Calculated properties

Within DFT-r2SCAN, Ti2S3 (space group C2/c) is found to have a mean Bader charge (Ti) of 1.71 e and a mean Bader charge (S) of -1.14 e.
Within DFT-r2SCAN, Ba2AgAl2 (space group C2/c) is found to have a mean Bader charge (Ba) of 1.08 e, a mean Bader charge (Ag) of -1.56 e and a mean Bader charge (Al) of -0.30 e.
Ni2Fe3Ti(PO4)6 (space group R3) was studied in r2SCAN+U, where its mean Bader charge (Ni) equals 1.47 e, its mean Bader charge (Fe) equals 2.07 e, its mean Bader charge (Ti) equals 2.48 e, its mean Bader charge (P) equals 3.90 e and its mean Bader charge (O) equals -1.46 e.
Ra2ScTaO6 (space group Fm-3m) was studied in DFT-r2SCAN, where its mean Bader charge (Ra) equals 1.61 e, its mean Bader charge (Sc) equals 2.11 e, its mean Bader charge (Ta) equals 2.96 e and its mean Bader charge (O) equals -1.38 e.